Computed values

According to r²SCAN, tetragonal Ir2Si in I4/mmm has a V/N of 13 Å³/atom. According to r²SCAN, orthorhombic MoB2O6 in Pmn2_1 has a V/N of 12 Å³/atom. According to r²SCAN+rVV10, rhombohedral Li4Rh2Cd3Sn in R3m has a V/N of 16 Å³/atom. At the HSEsol level, CsCuTe in Cmcm shows a V/N of 40 Å³/atom. According to r²SCAN+rVV10, rhombohedral AgTaCl6 in R-3 has a V/N of 24 Å³/atom. At the r²SCAN level, monoclinic CuCl4 in P2_1/c shows a V/N of 25 Å³/atom. At the r²SCAN level, double perovskite Sr2GdRuO6 shows a V/N of 14 Å³/atom. According to r²SCAN, orthorhombic Ba2MnBi2 in Ibam has a V/N of 39 Å³/atom. At the PBE level, monoclinic LiMn2TeO6 in Pc shows a V/N of 11 Å³/atom. According to r²SCAN+U, Ag3Co2F7 in P1 has a V/N of 13 Å³/atom. At the r²SCAN level, rhombohedral Ti5W2B10C2 in R-3m shows a V/N of 9 Å³/atom. According to r²SCAN, rhombohedral HoThAsSe in R3m has a V/N of 25 Å³/atom.